Computed values

Calculations on In2AlAs3 (P-3m1) with DFT-PBEsol yield a Hill shear modulus of 27.44 GPa, an isotropic Young's modulus in the Voigt–Reuss–Hill (VRH) scheme of 73.55 GPa, a Poisson's ratio (Voigt–Reuss–Hill average) of 0.340, a longitudinal wave velocity of the polycrystalline aggregate of 4.235 km s⁻¹, a polycrystalline shear wave velocity of 2.084 km s⁻¹ and a Debye temperature Θ_D from the average sound velocity of 252.2 K.

Calculations on tetragonal NaInS₂ (I4̄2d, No. 122) with PET-OMat-S (machine-learned potential) yield a Hill shear modulus of 9.85 GPa, an isotropic Young's modulus in the Voigt–Reuss–Hill (VRH) scheme of 26.73 GPa, an elastic stiffness coefficient c11 of 49.67 GPa, an elastic stiffness coefficient c12 of 25.76 GPa, an elastic stiffness coefficient c13 of 28.45 GPa and an elastic stiffness coefficient c33 of 29.39 GPa.

Calculations on trigonal Ga₂TeSe (P3m1, No. 156) with SevenNet-0+D3(BJ) (machine-learned potential) yield a Hill shear modulus of 11.66 GPa, an isotropic Young's modulus in the Voigt–Reuss–Hill (VRH) scheme of 30.77 GPa, an elastic stiffness coefficient c11 of 57.21 GPa, an elastic stiffness coefficient c12 of 26.38 GPa, an elastic stiffness coefficient c13 of 13.50 GPa and an elastic stiffness coefficient c33 of 41.82 GPa.

Calculations on orthorhombic In₂Ga₃P₅ (Imm2, No. 44) with MACE-MPA-0 (machine-learned potential) yield a Hill shear modulus of 36.54 GPa, an isotropic Young's modulus in the Voigt–Reuss–Hill (VRH) scheme of 94.17 GPa, a Poisson's ratio (Voigt–Reuss–Hill average) of 0.289, an empirical-model Hv of 5.517 GPa, a longitudinal wave velocity of the polycrystalline aggregate of 5.375 km s⁻¹ and a polycrystalline shear wave velocity of 2.930 km s⁻¹.

With DFT-PBEsol, we obtain for monoclinic TaNbAs₂P₂ (Pm, No. 6) a Hill shear modulus of 108.5 GPa, an isotropic Young's modulus in the Voigt–Reuss–Hill (VRH) scheme of 264.3 GPa, a Poisson's ratio (Voigt–Reuss–Hill average) of 0.217, a longitudinal wave velocity of the polycrystalline aggregate of 6.097 km s⁻¹, a polycrystalline shear wave velocity of 3.664 km s⁻¹ and a Debye temperature Θ_D from the average sound velocity of 472.7 K.

Calculations on TiTa2W8 (C2/m) with EAM (force field) yield a Hill shear modulus of 123.3 GPa, an isotropic Young's modulus in the Voigt–Reuss–Hill (VRH) scheme of 318.4 GPa, a Poisson's ratio (Voigt–Reuss–Hill average) of 0.291, a longitudinal wave velocity of the polycrystalline aggregate of 4.909 km s⁻¹, a polycrystalline shear wave velocity of 2.665 km s⁻¹ and a Debye temperature Θ_D from the average sound velocity of 348.8 K.

Calculations on rhombohedral zinc metagermanate (R32, No. 155) (in the NiGeO₃ lattice) with DFT-PBEsol yield a Hill shear modulus of 80.90 GPa, an isotropic Young's modulus in the Voigt–Reuss–Hill (VRH) scheme of 217.8 GPa, an elastic stiffness coefficient c11 of 366.4 GPa, an elastic stiffness coefficient c12 of 218.1 GPa and an elastic stiffness coefficient c13 of 148.1 GPa.

With DFT (LDA), we obtain for half-Heusler NbIrGe a Hill shear modulus of 82.70 GPa, an isotropic Young's modulus in the Voigt–Reuss–Hill (VRH) scheme of 220.2 GPa, an elastic stiffness coefficient c11 of 299.3 GPa, an elastic stiffness coefficient c12 of 176.2 GPa and an elastic stiffness coefficient c44 of 100.8 GPa.

Calculations on cubic Cs₂NaGaBr₆ (Fm3̄m, No. 225) with PET-MAD-S 1.6+D3(BJ) (machine-learned potential) yield a Hill shear modulus of 13.00 GPa, an isotropic Young's modulus in the Voigt–Reuss–Hill (VRH) scheme of 32.40 GPa, an elastic stiffness coefficient c11 of 40.11 GPa, an elastic stiffness coefficient c12 of 11.86 GPa, an elastic stiffness coefficient c44 of 12.30 GPa and a Poisson's ratio (Voigt–Reuss–Hill average) of 0.246.

Calculations on orthorhombic Ti₆CrOsRu₄ (Immm, No. 71) with PET-OMat-S (machine-learned potential) yield a Hill shear modulus of 91.46 GPa, an isotropic Young's modulus in the Voigt–Reuss–Hill (VRH) scheme of 237.9 GPa, a Poisson's ratio (Voigt–Reuss–Hill average) of 0.301, a longitudinal wave velocity of the polycrystalline aggregate of 6.009 km s⁻¹, a polycrystalline shear wave velocity of 3.209 km s⁻¹ and a Debye temperature Θ_D from the average sound velocity of 437.2 K.

Calculations on SrBi2S4 (R-3m) (on the lattice of CaBi2S4) with DFT (LDA) yield a Hill shear modulus of 35.74 GPa, an isotropic Young's modulus in the Voigt–Reuss–Hill (VRH) scheme of 92.26 GPa, an elastic stiffness coefficient c11 of 125.4 GPa, an elastic stiffness coefficient c12 of 42.26 GPa and an elastic stiffness coefficient c13 of 57.48 GPa.

With PET-OMat-S (machine-learned potential), we obtain for orthorhombic LaPtGa₂ (Cmmm, No. 65) a Hill shear modulus of 34.94 GPa, an isotropic Young's modulus in the Voigt–Reuss–Hill (VRH) scheme of 92.49 GPa, a Poisson's ratio (Voigt–Reuss–Hill average) of 0.323, a longitudinal wave velocity of the polycrystalline aggregate of 3.845 km s⁻¹, a polycrystalline shear wave velocity of 1.964 km s⁻¹ and a Debye temperature Θ_D from the average sound velocity of 234.9 K.

With PET-OMat-S (machine-learned potential), we obtain for YScGe (I4/mmm) a Hill shear modulus of 43.91 GPa, an isotropic Young's modulus in the Voigt–Reuss–Hill (VRH) scheme of 108.0 GPa, an elastic stiffness coefficient c11 of 108.5 GPa, an elastic stiffness coefficient c12 of 41.13 GPa, an elastic stiffness coefficient c13 of 39.29 GPa and an elastic stiffness coefficient c33 of 148.7 GPa.

With PET-MAD-S 1.6 (machine-learned potential), we obtain for ZnPo (Fm-3m) a Hill shear modulus of 35.09 GPa, an isotropic Young's modulus in the Voigt–Reuss–Hill (VRH) scheme of 86.39 GPa, an E − E_ZB of 238.7 meV per atom, a Poisson's ratio (Voigt–Reuss–Hill average) of 0.231, a longitudinal wave velocity of the polycrystalline aggregate of 3.358 km s⁻¹ and a polycrystalline shear wave velocity of 1.986 km s⁻¹.

With PET-OMat-S (machine-learned potential), we obtain for rhombohedral SnSi₇C₂Ge₆ (R3m, No. 160) a Hill shear modulus of 51.43 GPa, an isotropic Young's modulus in the Voigt–Reuss–Hill (VRH) scheme of 127.0 GPa, an elastic stiffness coefficient c11 of 146.2 GPa, an elastic stiffness coefficient c12 of 47.80 GPa, an elastic stiffness coefficient c13 of 36.73 GPa and an elastic stiffness coefficient c33 of 185.3 GPa.

Calculations on In5GaP3Sb3 (P3m1) with PET-MAD-S 1.6 (machine-learned potential) yield a Hill shear modulus of 25.53 GPa, an isotropic Young's modulus in the Voigt–Reuss–Hill (VRH) scheme of 65.96 GPa, an elastic stiffness coefficient c11 of 90.34 GPa, an elastic stiffness coefficient c12 of 34.48 GPa, an elastic stiffness coefficient c13 of 30.70 GPa and an elastic stiffness coefficient c33 of 103.6 GPa.

Calculations on orthorhombic Zr₂TiRh₃ (Immm, No. 71) with PET-OMat-S (machine-learned potential) yield a Hill shear modulus of 43.88 GPa, an isotropic Young's modulus in the Voigt–Reuss–Hill (VRH) scheme of 120.9 GPa, a Poisson's ratio (Voigt–Reuss–Hill average) of 0.378, a longitudinal wave velocity of the polycrystalline aggregate of 5.088 km s⁻¹, a polycrystalline shear wave velocity of 2.255 km s⁻¹ and a Debye temperature Θ_D from the average sound velocity of 293.1 K.

Calculations on monoclinic V₂Se₃SH₂ (Cm, No. 8) with PET-OMAD-S+D3(BJ) (machine-learned potential) yield a Hill shear modulus of 45.73 GPa, an isotropic Young's modulus in the Voigt–Reuss–Hill (VRH) scheme of 114.1 GPa, a Γ-point frequency of the computational cell's topmost phonon branch of 1348 cm^-1, an energy relative to the Pm ordering of 0.754 meV per atom and a Poisson's ratio (Voigt–Reuss–Hill average) of 0.248.

Calculations on trigonal Cd₅HgSe₄Te₂ (P3m1, No. 156) with Stillinger-Weber (force field) yield a Hill shear modulus of 23.95 GPa, an isotropic Young's modulus in the Voigt–Reuss–Hill (VRH) scheme of 61.68 GPa, an elastic stiffness coefficient c11 of 80.85 GPa, an elastic stiffness coefficient c12 of 33.12 GPa, an elastic stiffness coefficient c13 of 30.21 GPa and an elastic stiffness coefficient c33 of 87.35 GPa.

With PET-MAD-S 1.6 (machine-learned potential), we obtain for cubic RbKCdTe (F4̄3m, No. 216) a Hill shear modulus of 8.94 GPa, an isotropic Young's modulus in the Voigt–Reuss–Hill (VRH) scheme of 22.43 GPa, an elastic stiffness coefficient c11 of 23.75 GPa, an elastic stiffness coefficient c12 of 10.95 GPa, an elastic stiffness coefficient c44 of 11.18 GPa and a Poisson's ratio (Voigt–Reuss–Hill average) of 0.254.

With DFT (r2SCAN), we obtain for orthorhombic CaB₂Se₄ (Cccm, No. 66) (in the CaB₂S₄ lattice) a Hill shear modulus of 45.17 GPa, an isotropic Young's modulus in the Voigt–Reuss–Hill (VRH) scheme of 115.5 GPa, a Poisson's ratio (Voigt–Reuss–Hill average) of 0.278, a longitudinal wave velocity of the polycrystalline aggregate of 5.436 km s⁻¹ and a polycrystalline shear wave velocity of 3.014 km s⁻¹.

With DFT-PBEsol, we obtain for tetragonal SrCuAs (P4/nmm, No. 129) a Hill shear modulus of 34.36 GPa, an isotropic Young's modulus in the Voigt–Reuss–Hill (VRH) scheme of 85.81 GPa, an elastic stiffness coefficient c11 of 108.9 GPa, an elastic stiffness coefficient c12 of 28.51 GPa, an elastic stiffness coefficient c13 of 39.15 GPa and an elastic stiffness coefficient c33 of 82.49 GPa.

With PET-MAD-S 1.6 (machine-learned potential), we obtain for tetragonal Sr₂Pd₄As₃Sb (P4̄m2, No. 115) a Hill shear modulus of 27.97 GPa, an isotropic Young's modulus in the Voigt–Reuss–Hill (VRH) scheme of 76.00 GPa, an elastic stiffness coefficient c11 of 128.9 GPa, an elastic stiffness coefficient c12 of 53.73 GPa, an elastic stiffness coefficient c13 of 80.74 GPa and an elastic stiffness coefficient c33 of 123.2 GPa.

Calculations on NbSiC2 (P3m1) with PET-OMat-S (machine-learned potential) yield a Hill shear modulus of 51.57 GPa, an isotropic Young's modulus in the Voigt–Reuss–Hill (VRH) scheme of 141.7 GPa, an elastic stiffness coefficient c11 of 319.3 GPa, an elastic stiffness coefficient c12 of 110.8 GPa, an elastic stiffness coefficient c13 of 116.3 GPa and an elastic stiffness coefficient c33 of 357.4 GPa.

Calculations on orthorhombic Mg₄N₂Se (Cmcm, No. 63) with PET-OMat-S (machine-learned potential) yield a Hill shear modulus of 51.51 GPa, an isotropic Young's modulus in the Voigt–Reuss–Hill (VRH) scheme of 129.3 GPa, a Poisson's ratio (Voigt–Reuss–Hill average) of 0.255, a longitudinal wave velocity of the polycrystalline aggregate of 6.801 km s⁻¹, a polycrystalline shear wave velocity of 3.901 km s⁻¹ and a Debye temperature Θ_D from the average sound velocity of 531.4 K.

With SevenNet-l3i5 (machine-learned potential), we obtain for tetragonal Rb₂MgCl₂Br₂ (I4/mmm, No. 139) a Hill shear modulus of 6.52 GPa, an isotropic Young's modulus in the Voigt–Reuss–Hill (VRH) scheme of 17.38 GPa, an elastic stiffness coefficient c11 of 33.25 GPa, an elastic stiffness coefficient c12 of 13.08 GPa, an elastic stiffness coefficient c13 of 9.04 GPa and an elastic stiffness coefficient c33 of 28.07 GPa.

With MACE-MPA-0 (machine-learned potential), we obtain for orthorhombic Sc₂IrAgAl₄ (Amm2, No. 38) a Hill shear modulus of 47.71 GPa, an isotropic Young's modulus in the Voigt–Reuss–Hill (VRH) scheme of 124.5 GPa, a Poisson's ratio (Voigt–Reuss–Hill average) of 0.304, a longitudinal wave velocity of the polycrystalline aggregate of 5.376 km s⁻¹, a polycrystalline shear wave velocity of 2.850 km s⁻¹ and a Debye temperature Θ_D from the average sound velocity of 364.6 K.

Calculations on Cu2ZnZrSe4 (Aem2) with PET-OMat-S (machine-learned potential) yield a Hill shear modulus of 12.15 GPa, an isotropic Young's modulus in the Voigt–Reuss–Hill (VRH) scheme of 33.84 GPa, a Γ-point frequency of the computational cell's topmost phonon branch of 265.9 cm^-1, an energy relative to the I4̄2m ordering of 59.27 meV per atom, a Poisson's ratio (Voigt–Reuss–Hill average) of 0.393 and a longitudinal wave velocity of the polycrystalline aggregate of 3.626 km s⁻¹.

With PET-OMat-S (machine-learned potential), we obtain for tetragonal W₃Ir₂Ni (P4/mmm, No. 123) a Hill shear modulus of 146.4 GPa, an isotropic Young's modulus in the Voigt–Reuss–Hill (VRH) scheme of 376.5 GPa, an elastic stiffness coefficient c11 of 578.2 GPa, an elastic stiffness coefficient c12 of 110.8 GPa, an elastic stiffness coefficient c13 of 205.5 GPa and an elastic stiffness coefficient c33 of 443.5 GPa.

With PET-OMAD-S (machine-learned potential), we obtain for orthorhombic InAlN₂ (Pmc2₁, No. 26) a Hill shear modulus of 76.30 GPa, an isotropic Young's modulus in the Voigt–Reuss–Hill (VRH) scheme of 197.6 GPa, a Poisson's ratio (Voigt–Reuss–Hill average) of 0.295, an empirical-model Hv of 11.52 GPa, a longitudinal wave velocity of the polycrystalline aggregate of 6.896 km s⁻¹ and a polycrystalline shear wave velocity of 3.719 km s⁻¹.

Calculations on orthorhombic Ti₂Ag₃ (Cmcm, No. 63) with EAM (force field) yield a Hill shear modulus of 32.32 GPa, an isotropic Young's modulus in the Voigt–Reuss–Hill (VRH) scheme of 88.48 GPa, a Poisson's ratio (Voigt–Reuss–Hill average) of 0.369, a longitudinal wave velocity of the polycrystalline aggregate of 4.432 km s⁻¹, a polycrystalline shear wave velocity of 2.022 km s⁻¹ and a Debye temperature Θ_D from the average sound velocity of 260.8 K.

Calculations on tetragonal Cs₃Cu₂I (P4/mmm, No. 123) (in the Cs₃Au₂I lattice) with DFT (r2SCAN) yield a Hill shear modulus of 6.94 GPa, an isotropic Young's modulus in the Voigt–Reuss–Hill (VRH) scheme of 17.22 GPa, an elastic stiffness coefficient c11 of 20.98 GPa, an elastic stiffness coefficient c12 of 6.29 GPa and an elastic stiffness coefficient c13 of 6.89 GPa.